r²SCAN with a full core hole predicts that an O atom (neighbours Zn at 1.97 Å (which has 4 O), In at 2.13 Å (6 O), Ga at 2.15 Å (5 O), In at 2.21 Å (5 O)) in non-crystalline In–Ga–Zn oxide with [In]:[Ga]:[Zn] = 10:1:1 (sample 2, generated by quenching, no defect introduced, smeared by 1 eV, energy axis anchored to the peak position measured for ZnO) (remark: such values missed their lab check; a learned potential made the glass) has an O K-edge absorption threshold (taken at a cross-section of 0.25 Mb) of 531.70 eV, an O K-edge XAS centroid (528–548 eV) of 538.32 eV, a position of the 1st of 3 absorption peaks at the O K edge of 533.9 eV, a hν at the 2nd of 3 O K-edge absorption maxima of 537.6 eV and an O K-edge absorption peak energy (3rd of 3 peaks) of 541.0 eV.
LAK with a full core hole on r²SCAN geometries predicts that an O atom (neighbours Ga at 1.88 Å (which has 4 O), Ga at 1.95 Å (4 O), Ga at 2.02 Å (4 O); 1.68 Å from the defect) at an O vacancy (charge +2; the missing O was bonded to 1 In and 2 Ga; nearest metals Ga at 1.9 Å, Ga at 2.0 Å, In at 2.4 Å, Ga at 3.3 Å and Ga at 3.5 Å) in low-density non-crystalline InGaZnO4 (mass density 4.75 g/cm³) (spectrum broadened by 1 eV, photon energies calibrated using the experimental ZnO peak) (remark: such values missed their lab check; a learned potential made the glass) has an O K-edge absorption threshold (taken at a cross-section of 0.25 Mb) of 532.17 eV, an O K-edge XAS centroid (528–548 eV) of 538.67 eV, a position of the 1st of 2 absorption peaks at the O K edge of 534.8 eV and a hν at the 2nd of 2 O K-edge absorption maxima of 542.4 eV.
LAK with a full core hole on r²SCAN geometries gives an O atom (neighbours Zn at 1.93 Å (which has 5 O), In at 2.16 Å (6 O), In at 2.22 Å (6 O), In at 2.41 Å (6 O)) in amorphous In-Ga-Zn oxide (In:Ga:Zn = 5:1:6) (defect-free, quenched sample 4, 1 eV broadening, energy scale calibrated to ZnO's measured peak) (remark: such values missed their lab check; a learned potential made the glass) an O K-edge absorption threshold (taken at a cross-section of 0.25 Mb) of 531.55 eV, an O K-edge XAS centroid (528–548 eV) of 538.28 eV, a position of the 1st of 2 absorption peaks at the O K edge of 533.5 eV and a hν at the 2nd of 2 O K-edge absorption maxima of 538.4 eV.
r²SCAN with half a core hole predicts that an O atom (neighbours Ga at 1.85 Å (which has 4 O), In at 2.15 Å (6 O), In at 2.20 Å (5 O), In at 2.54 Å (6 O)) in non-crystalline In–Ga–Zn oxide with [In]:[Ga]:[Zn] = 4:1:1 (sample 1, generated by quenching, no defect introduced, smeared by 1 eV, energy axis anchored to the peak position measured for ZnO) (remark: such values missed their lab check; a learned potential made the glass) has an O K-edge absorption threshold (taken at a cross-section of 0.25 Mb) of 531.64 eV, an O K-edge XAS centroid (528–548 eV) of 538.63 eV, a position of the 1st of 2 absorption peaks at the O K edge of 533.4 eV and a hν at the 2nd of 2 O K-edge absorption maxima of 539.2 eV.
r²SCAN with half a core hole gives a hydroxyl's O at interstitial H (charge +1) in non-crystalline In–Ga–Zn oxide with [In]:[Ga]:[Zn] = 3:1:2 (remark: such values missed their lab check; a learned potential made the glass; some sites include a lasting rearrangement of the glass) a mean O K-edge absorption onset over 16 sites (cross-section threshold 0.25 Mb, 1 eV broadening, calibrated to the measured ZnO peak) of 533.49 eV, an O K-edge onset (σ = 0.25 Mb, 1 eV broadening, calibrated to expt. ZnO peak, min. of 16 sites) of 532.96 eV, an O K-edge XANES onset energy (maximum across 16 sites, 0.25 Mb cross-section criterion, 1 eV broadening, energy scale aligned with the measured ZnO peak) of 534.53 eV, a SD (1σ) of the O K-edge XANES onset energy over 16 sites of 0.43 eV, an O K-edge absorption onset averaged over the 6 sites bonded to 2 In and 1 Zn (0.25 Mb threshold, 1 eV broadening, calibrated to the measured ZnO peak) of 533.40 eV and a ⟨E_onset⟩ of the O K edge (mean of 3 sites coordinated to 3 In, σ_abs = 0.25 Mb, broadening 1 eV, aligned to exp. ZnO peak) of 533.11 eV.
r²SCAN with half a core hole gives the mean spectrum of 8 random O atoms in non-crystalline In–Ga–Zn oxide with [In]:[Ga]:[Zn] = 2:1:2 (sample 3, generated by quenching, no defect introduced, smeared by 1 eV, energy axis anchored to the peak position measured for ZnO) (remark: such values missed their lab check; a learned potential made the glass) an O K-edge absorption threshold (taken at a cross-section of 0.25 Mb) of 531.80 eV, an O K-edge XAS centroid (528–548 eV) of 538.82 eV and an energy of the sole O K-edge XANES peak of 535.9 eV.
r²SCAN with a full core hole predicts that an O atom (neighbours Zn at 1.94 Å (which has 4 O), Zn at 1.94 Å (4 O), Zn at 1.94 Å (4 O), Zn at 2.27 Å (5 O)) in non-crystalline In–Ga–Zn oxide with [In]:[Ga]:[Zn] = 1:1:4 (sample 3, generated by quenching, no defect introduced, smeared by 1 eV, energy axis anchored to the peak position measured for ZnO) (remark: such values missed their lab check; a learned potential made the glass) has an O K-edge absorption threshold (taken at a cross-section of 0.25 Mb) of 531.62 eV, an O K-edge XAS centroid (528–548 eV) of 538.56 eV, a position of the 1st of 2 absorption peaks at the O K edge of 533.4 eV and a hν at the 2nd of 2 O K-edge absorption maxima of 537.2 eV.
LAK with a full core hole on r²SCAN geometries gives the mean spectrum of 32 random O atoms in non-crystalline In–Ga–Zn oxide with [In]:[Ga]:[Zn] = 1:2:1 (no defects, spectrum broadened by 1 eV and calibrated in energy to the experimental ZnO peak) (remark: such values missed their lab check; a learned potential made the glass) an O K-edge absorption threshold (taken at a cross-section of 0.25 Mb) of 532.09 eV, an O K-edge XAS centroid (528–548 eV) of 538.57 eV and an energy of the sole O K-edge XANES peak of 534.3 eV.
LAK with a full core hole on r²SCAN geometries predicts that an O atom (neighbours In at 2.06 Å (which has 6 O), In at 2.07 Å (5 O), In at 2.08 Å (5 O)) in non-crystalline In–Ga–Zn oxide with [In]:[Ga]:[Zn] = 5:1:3 (sample 3, generated by quenching, no defect introduced, smeared by 1 eV, energy axis anchored to the peak position measured for ZnO) (remark: such values missed their lab check; a learned potential made the glass) has an O K-edge absorption threshold (taken at a cross-section of 0.25 Mb) of 531.57 eV, an O K-edge XAS centroid (528–548 eV) of 538.12 eV, a position of the 1st of 4 absorption peaks at the O K edge of 533.2 eV, a hν at the 2nd of 4 O K-edge absorption maxima of 535.3 eV, an O K-edge absorption peak energy (3rd of 4 peaks) of 537.0 eV and an E_peak (O K-edge XAS, peak 4 of 4) of 539.8 eV.
r²SCAN with a full core hole predicts that an O atom (neighbours Ga at 1.92 Å (which has 4 O), Ga at 2.09 Å (5 O), In at 2.25 Å (6 O), In at 2.28 Å (6 O)) in amorphous oxide of In and Ga in the atomic ratio 1:1 (sample 1, generated by quenching, no defect introduced, smeared by 1 eV, energy axis anchored to the peak position measured for ZnO) (remark: such values missed their lab check; a learned potential made the glass) has an O K-edge absorption threshold (taken at a cross-section of 0.25 Mb) of 532.45 eV, an O K-edge XAS centroid (528–548 eV) of 538.21 eV, a position of the 1st of 3 absorption peaks at the O K edge of 533.9 eV, a hν at the 2nd of 3 O K-edge absorption maxima of 537.4 eV and an O K-edge absorption peak energy (3rd of 3 peaks) of 539.1 eV.
LAK with a full core hole on r²SCAN geometries gives an O atom (neighbours Ga at 1.83 Å (which has 4 O), Ga at 1.93 Å (4 O), Ga at 2.02 Å (5 O); 2.38 Å from the defect) at an O vacancy (charge 0; the missing O was bonded to 4 Ga; nearest metals Ga at 1.4 Å, Ga at 2.0 Å, Ga at 2.1 Å, Ga at 2.2 Å and Ga at 3.4 Å) in amorphous Ga2O3 (1 eV broadening, energy scale calibrated to ZnO's measured peak) (remark: such values missed their lab check; a learned potential made the glass) an O K-edge absorption threshold (taken at a cross-section of 0.25 Mb) of 532.34 eV, an O K-edge XAS centroid (528–548 eV) of 538.75 eV, a position of the 1st of 2 absorption peaks at the O K edge of 533.9 eV and a hν at the 2nd of 2 O K-edge absorption maxima of 538.3 eV.
LAK with a full core hole on r²SCAN geometries predicts that an O atom (neighbours Ga at 1.86 Å (which has 4 O), In at 2.13 Å (5 O), In at 2.21 Å (5 O); 2.43 Å from the defect) at an O vacancy (charge +2; the missing O was bonded to 3 In and 1 Ga; nearest metals In at 2.2 Å, Ga at 2.3 Å, In at 2.3 Å, In at 2.8 Å and Ga at 3.1 Å) in amorphous oxide of In and Ga in the atomic ratio 3:1 (spectrum broadened by 1 eV, photon energies calibrated using the experimental ZnO peak) (remark: such values missed their lab check; a learned potential made the glass) has an O K-edge absorption threshold (taken at a cross-section of 0.25 Mb) of 531.66 eV, an O K-edge XAS centroid (528–548 eV) of 538.27 eV, a position of the 1st of 2 absorption peaks at the O K edge of 533.7 eV and a hν at the 2nd of 2 O K-edge absorption maxima of 538.7 eV.